{"compound": "As1 Br1 Zr1", "system": "two-dimensional (2D) nanosheet, +1% biaxial strain in its plane", "method": "DFT (PBEsol)", "remark": "without LO-TO splitting", "maximum zone-center phonon frequency (no LO-TO splitting) [cm⁻¹]": 261}
{"compound": "Mo1 Si6 W2", "space_group": "C222", "system": "+1.2% biaxial strain in the (100) plane", "method": "DFT (PBEsol)", "remark": "without LO-TO splitting", "maximum zone-center phonon frequency (no LO-TO splitting) [cm⁻¹]": 407}